Computed values

| Compound | Space group | Method | Enthalpy of formation [eV per atom] | measured |
|---|---|---|---|---|
| cubic BaPd | No. 221 | DFT (r2SCAN) | -0.5 | - |
| trigonal Sr2Ni5Si3 | No. 164 | r²SCAN+rVV10 | -0.5 | - |
| tetragonal Mo3Si4 | No. 139 | DFT-PBEsol | -0.5 | - |
| orthorhombic Zn(HCO2)2 | No. 44 | DFT (r2SCAN) | -1.0 | - |
| orthorhombic LuMoC2 | No. 62 | DFT (r2SCAN) | -0.4 | - |
| cubic Li2PtSn | No. 216 | DFT-PBE | -0.6 | - |
| monoclinic BaPbGeI4 | No. 10 | r²SCAN+rVV10 | -0.9 | - |
| orthorhombic AgCd | No. 62 | DFT (r2SCAN) | -0.1 | AgCd (Pm-3m): formation enthalpy -10.9 kJ/mol, or -0.0564 eV/atom (298 K) |
| orthorhombic BaGa2O3S | No. 44 | DFT (r2SCAN) | -2.2 | - |
| tetragonal sodium tetrafluoroborate | No. 88 | r²SCAN+rVV10 | -3.2 | NaBF4 (Cmcm): formation enthalpy -1844 kJ/mol |
| rhombohedral KTl2BiCl6 | No. 148 | r²SCAN+rVV10 | -1.4 | - |
| LiZr3N4 | I4/mmm | DFT (r2SCAN) | -1.8 | - |